Simulation summary

| Formula | Symmetry | Case | Theory | Remark | Result |
|---|---|---|---|---|---|
| As1 Au2 Ca2 P1 | P3m1 | [0001], [11-20] shear strain component = +1.8% | HSE06 hybrid DFT | doubtful | strain energy Es 0.503 meV/atom; σ_shear 0.421 GPa |
| mercury(II) selenide (HgSe) | P3221 | -2.25% strain along the [1-100] axis, no transverse cell relaxation | DFT-LDA | - | strain energy Es 3.046 meV/atom; uniaxial stress (tension positive) -1.563 GPa |
| silver zinc phosphate (AgZnPO4) | I-4 | (001)-plane biaxial strain: +1.6%, cell clamped out of plane | r2SCAN meta-GGA | - | strain energy Es 3.836 meV/atom; half-trace of the in-plane stress tensor (compression negative) 2.624 GPa |
| hexagonal-diamond Ge | P63/mmc | +1.5% uniaxial strain along [1-100] | rSCAN | - | strain energy Es 2.057 meV/atom; uniaxial stress (tension positive) 2.041 GPa |
| ordered Sn0.125Ge0.25Si0.625 | Pmm2 | under biaxial strain of -1.2% in the (100) plane | GFN1-xTB (tight binding) | - | strain energy Es 3.084 meV/atom; half-trace of the in-plane stress tensor (compression negative) -1.701 GPa |
| Ba2 Ga2 Nb1 O10 Ta1 | P-1 | under biaxial strain of -1.2% in the (001) plane | r2SCAN meta-GGA | - | strain energy Es 1.911 meV/atom; half-trace of the in-plane stress tensor (compression negative) -1.809 GPa |
| AgTlGeF6 | P312 | -1.5% biaxial strain in the (0001) plane | r2SCAN meta-GGA | - | strain energy Es 1.683 meV/atom; half-trace of the in-plane stress tensor (compression negative) -0.991 GPa |
| zinc-blende boron monophosphide | F-43m | uniaxial [110] strain of -2% | BLYP | - | strain energy Es 5.713 meV/atom; uniaxial stress (tension positive) -7.666 GPa |
| ordered MgS0.5Te0.5 | P3m1 | uniaxial [0001] strain of -2% | DFT (PBEsol) | - | strain energy Es 1.538 meV/atom; uniaxial stress (tension positive) -0.877 GPa |
| Pb3 S4 Sr1 | R-3m | uniaxial [1-100] strain of -0.5% | DFT (PBEsol) | - | strain energy Es 0.129 meV/atom; uniaxial stress (tension positive) -0.317 GPa |
| Br4 Ra1 Sr1 | R-3m | under biaxial strain of +1% in the (0001) plane | r2SCAN meta-GGA | - | strain energy Es 0.730 meV/atom; half-trace of the in-plane stress tensor (compression negative) 0.311 GPa |
| As3 Be1 Cd1 Sb1 Sn2 | Cm | (001)-plane biaxial strain: -3.6%, cell clamped out of plane | SevenNet-0 (machine-learned potential) | - | strain energy Es 25.37 meV/atom; half-trace of the in-plane stress tensor (compression negative) -4.388 GPa |
| Cs1 H4 K1 Rb2 | P4/mmm | under biaxial strain of -4.5% in the (001) plane | PBEsol+D3(BJ) | - | strain energy Es 15.64 meV/atom; half-trace of the in-plane stress tensor (compression negative) -2.278 GPa |
| Al3PAsSb | C222 | -3% uniaxial strain along [010], other dimensions held | r2SCAN meta-GGA | - | strain energy Es 7.499 meV/atom; uniaxial stress (tension positive) -3.343 GPa |
| N2 Nb1 Y1 | P63/mmc | under biaxial strain of +4.5% in the (0001) plane | DFT (PBEsol) | - | strain energy Es 73.24 meV/atom; half-trace of the in-plane stress tensor (compression negative) 20.59 GPa |
| beryllium telluride (BeTe) | F-43m | [110], [001] shear strain component = +6.75% | PBEsol+D3(BJ) | - | strain energy Es 16.14 meV/atom; σ_shear 3.596 GPa |